Computed values

At the r2SCAN meta-GGA level, oxygen vacancy (V_O) in low-density amorphous InGaZnO₄ (ρ = 5.53 g/cm³) (168-atom sample no. 5, Fermi level at the conduction band minimum, against ½O2) (remark: a learned potential made the glass; not checked against measurements; corrected for the glass's own relaxation) shows a lowest formation energy plus long-range migration barrier (charge +2) of 3.68 eV.
According to r2SCAN meta-GGA, an O vacancy in amorphous In-Zn oxide (In:Zn = 5:1) (174-atom sample no. 5, Fermi level at the conduction band minimum, against ½O2) (remark: a learned potential made the glass; not checked against measurements; corrected for the glass's own relaxation) has a lowest formation energy plus long-range migration barrier (charge +2) of 2.08 eV.
According to HSE06 hybrid DFT, V_O defect in amorphous In-Ga-Zn oxide, In/Ga/Zn = 1/3/6 (mean over samples, Fermi level at the conduction band minimum, against ½O2) (remark: a learned potential made the glass; not checked against measurements) has a lowest formation energy plus long-range migration barrier (charge +2) of 4.16 eV.
According to HSE06 (relaxed in HSE06), interstitial H in amorphous In-Ga-O with an In/Ga atomic ratio of 3/1 (180-atom sample no. 5, Fermi level at the conduction band minimum, against ½H2) (remark: a learned potential made the glass; the activation energy is too high, to judge by measurements; the highest saddle's energy is only estimated) has a lowest formation energy plus long-range migration barrier (charge +1) of 0.15 eV.